First-principles data

Zn2Si (Fm-3m), -1% biaxial strain in the (001) plane
functional: HSE12s
remark: without LO-TO splitting
top optical phonon: 237 cm⁻¹